First-principles data

In4Ga3N7 [P31] / r²SCAN / rigidity modulus: 74 GPa / Young's modulus E: 193 GPa
cubic LiRh2As [Fm-3m, cubic] / r²SCAN / rigidity modulus: 76 GPa / Young's modulus E: 201 GPa
HfMo2O8 [R-3] / r²SCAN+rVV10 / rigidity modulus: 16 GPa / Young's modulus E: 32 GPa
hexagonal Dy3ScAlS7 [P63, hexagonal] / r²SCAN+rVV10 / rigidity modulus: 39 GPa / Young's modulus E: 97 GPa
elpasolite Cs2NaBiF6 [Fm-3m] / r²SCAN / rigidity modulus: 19 GPa / Young's modulus E: 50 GPa
cubic Al5Se8 [F-43m, cubic] / r²SCAN+rVV10 / rigidity modulus: 15 GPa / Young's modulus E: 41 GPa
orthorhombic Ba3Al2TiO4(BO3)2F2 [Amm2, orthorhombic] / r²SCAN / rigidity modulus: 57 GPa / Young's modulus E: 150 GPa
PdSiSe [Pca21] / r²SCAN+rVV10 / rigidity modulus: 63 GPa / Young's modulus E: 161 GPa
trigonal Cd3InAsS3 [P3m1, trigonal] / r²SCAN+rVV10 / rigidity modulus: 19 GPa / Young's modulus E: 52 GPa
tetragonal HgCdZn [I4mm, tetragonal] / r²SCAN / rigidity modulus: 11 GPa / Young's modulus E: 32 GPa
cubic diiridium phosphide [Fm-3m, cubic] / GGA-PBEsol / rigidity modulus: 103 GPa / Young's modulus E: 278 GPa
orthorhombic CsB2PO6 [Pna21, orthorhombic] / r²SCAN / rigidity modulus: 30 GPa / Young's modulus E: 67 GPa